Formula & Space group & System & Method & Remark & Density of states N(E) averaged over approximately E$_{F}$ ± 0.4 eV [states/eV per atom] \\
\hline
trigonal ordered Al$_{0.5}$Ga$_{1.5}$NP & P3m1 & Al$_{Ga}^{0}$ (site 1 of 3), +2.4% biaxial strain in the (0001) plane, 32-atom supercell & r2SCAN+D4 & - & 0.048 \\
face-centered cubic Pd & - & Pt$_{Pd}$, 1 in every 27 substituted & SCAN & doubtful & 1.516 \\